{"formula": "atomic C adsorbate/Ru(101̄5) system", "xc": "RPBE//rev-vdW-DF2", "remark": "the same calculation in rev-vdW-DF2 missed its lab check", "formation energy referenced to gas-phase CH₄ and H₂ [eV]": 1.41}